| formula | symmetry | functional | remark | formation energy [eV/atom] |
|---|---|---|---|---|
| tetragonal NaBaP | #129 | r2SCAN | - | -0.96 |
| Ta2ZrMoP4 | Pmm2 | SCAN | doubtful: it includes the strain energy of another functional's geometry | -0.96 |
| cubic YLaPdCu | #216 | HSE06 | - | -0.56 |
| trigonal ScMoSnN | #164 | r2SCAN-L | - | -0.70 |
| MnFePtAl | F-43m | MS0 | - | -0.63 |
| MgNbGa2 | P4/mmm | HSE06 | doubtful: it includes the strain energy of another functional's geometry | -0.22 |
| tetragonal Ca3BeN2O | #123 | TPSS | doubtful: it includes the strain energy of another functional's geometry | -1.58 |
| orthorhombic TiRu2RhAl2 | #65 | r2SCAN | - | -0.93 |